{"compound": "P42/mnm V8N(100) on Im-3 IrAs3(100)", "method": "r2SCAN+rVV10 with HSE06 band edges", "remark": "this method failed a lab check: a barrier's change between two metals on one substrate", "Ec − EF at the interface [eV]": 0.706, "EF − Ev at the interface [eV]": 0.0221}
{"compound": "Ir(111) (Fm-3m)/HgIn(01-12) (R-3m) junction", "method": "r2SCAN+rVV10", "ideal work of separation (W_sep) [J/m2]": 3.05, "shortest film–substrate distance [angstrom]": 2.71, "Φ(film) − Φ(substrate) [eV]": 1.52}
{"compound": "Fm-3m Na2S(111) on Pnma SnSe(100)", "method": "r2SCAN+rVV10 with HSE06 band edges", "valence band offset ΔEv (positive if lower in the substrate) [eV]": -1.25, "conduction band offset ΔEc (positive if lower in the substrate) [eV]": 1.35}
{"compound": "PbTiO3(100) (P4mm) covered by AgCl(110) (Fm-3m)", "method": "r2SCAN+rVV10 with HSE06 band edges", "valence band offset ΔEv (positive if lower in the substrate) [eV]": -0.0299, "conduction band offset ΔEc (positive if lower in the substrate) [eV]": -0.528}